DFT results

Crystal; System; Theory; Remark; Segregation energy from its most stable site in bulk Ru (negative if bound) (most stable site) [eV]
H-decorated (11-23)[1-100] symmetric tilt grain boundary in hcp Ru; boundary loaded with 1.21 solute atoms per nm²; RPBE; the same calculation in r2SCAN missed its lab check; -0.19